We ran r2SCAN meta-GGA on CaNbNO2 in P4mm (remark: doubtful) and found that its mean electron mass is 0.68 electron masses.